Computed values

monoclinic Ge1 Na2 O6 W1 (P21/c) was studied in r2SCAN meta-GGA, where its computed Eg (direct) equals 3.28 eV.
monoclinic Ca1 Hf1 Lu2 O6 (P21) was studied in r2SCANh, where its computed Eg (direct) equals 4.42 eV, its computed energy gap including spin-orbit interaction equals 4.21 eV, its density ρ equals 8.88 g/cc and its formation energy ΔEcp relative to the most competing phases equals 104 meV/atom.
Within DFT (PBE), rhombohedral Ho3 I1 O8 (R-3m) (remark: 4f levels left out) is found to have a computed Eg (direct) of 1.24 eV.
Within HSE06 hybrid DFT, orthorhombic Cu2 Sn1 Te3 (Imm2) is found to have a computed Eg (direct) of 0.30 eV.